Calculated properties

With r2SCAN+U, we obtain for α-Co2P2O7 a Pugh's ratio B/G of 2.36, a longitudinal sound velocity of 7.18 km/s, a transverse elastic wave velocity vt of 3.74 km/s, an average sound velocity of 4.18 km/s, a TD of 559 K and a κ_min of 1.6 W/mK.